Calculated properties

PET-OMat-S (machine-learned potential) run on FeMn3B2 (space group Fmm2) finished: lowest optical phonon frequency at Γ (imaginary shown as negative) = 199.5 cm⁻¹
HSE06 run on Zr4CoPd (space group P4/mmm) finished: lowest optical phonon frequency at Γ (imaginary shown as negative) = 80.60 cm⁻¹
MACE-MPA-0 (machine-learned potential) run on dititanium nitride (Ti2N) (space group Cmcm) finished: lowest optical phonon frequency at Γ (imaginary shown as negative) = 144.8 cm⁻¹
r²SCAN run on beryllium monoxide (BeO) (space group P63/m), at 6 gigapascals finished: lowest optical phonon frequency at Γ (imaginary shown as negative) = 240.7 cm⁻¹, average lattice thermal conductivity at room temperature = 89.31 W m⁻¹ K⁻¹, phonon thermal conductivity perpendicular to the c-axis at room temperature = 57.62 W m⁻¹ K⁻¹, κ_L,c(300 K) = 152.7 W m⁻¹ K⁻¹, isotopically pure lattice thermal conductivity κ_pure at room temperature, averaged over x, y and z = 89.57 W m⁻¹ K⁻¹; vs lab value: BeO (P63mc) at ambient pressure: thermal conductivity = 2.5 W/(cm K) (approximate); BeO (alpha, P63mc) at ambient pressure: thermal conductivity = 2.72 W/(cm K) (300 K); BeO (bromellite, P63mc) at ambient pressure: thermal conductivity = 370 W/(m K) (in the basal plane)
PET-MAD-S 1.6 (machine-learned potential) run on Lu2S2Se (space group Immm) finished: lowest optical phonon frequency at Γ (imaginary shown as negative) = 55.12 cm⁻¹
PBEsol run on CaScCu2Al2 (space group P-3m1) finished: lowest optical phonon frequency at Γ (imaginary shown as negative) = 109.2 cm⁻¹, ab-plane electron-phonon resistivity at room temperature = 17.32 μΩ-cm, phonon-limited resistivity along the c axis at room temperature = 21.95 μΩ-cm, electron-phonon coupling parameter = 0.289, electron mean free path at room temperature = 8.777 nm
r²SCAN run on Sr3PbS4 (space group Pmmm) finished: lowest optical phonon frequency at Γ (imaginary shown as negative) = 15.19 cm⁻¹, mean high-frequency relative permittivity = 5.652, static refractive index n(0) averaged over directions = 2.377
rVV10 run on Pb3Bi2Se6 (space group R-3m) finished: lowest optical phonon frequency at Γ (imaginary shown as negative) = 22.09 cm⁻¹
PBEsol run on Cd2Zn3Se3Te2 (space group R3m), (11-20) in-plane biaxial strain of -0.5% finished: lowest optical phonon frequency at Γ (imaginary shown as negative) = 24.33 cm⁻¹
SevenNet-0 (machine-learned potential) run on GeSn2 (space group P3m1), +3% uniaxial deformation along [0001] finished: lowest optical phonon frequency at Γ (imaginary shown as negative) = 19.33 cm⁻¹
PBEsol run on GeSi5N8 (space group F-43m), at 2 gigapascals finished: lowest optical phonon frequency at Γ (imaginary shown as negative) = 284.2 cm⁻¹, average lattice thermal conductivity at room temperature = 85.46 W m⁻¹ K⁻¹, isotopically pure lattice thermal conductivity κ_pure at room temperature, averaged over x, y and z = 91.40 W m⁻¹ K⁻¹
HSE06 run on LaScTa2O8 (space group C2) finished: lowest optical phonon frequency at Γ (imaginary shown as negative) = 84.82 cm⁻¹